DFT results

We ran CAM-B3LYP on ordered Cd1.5Hg0.5MnTe3 (space group P3m1, trigonal) (on the lattice of Cd3HgZn2Te6) and found that its net moment is 0.83 μB per atom.